DFT results

crystal	space group	functional	decomposition energy (negative if stable) [meV per atom]
Cr3TeBr4Cl3	P3m1	r2SCAN+rVV10	17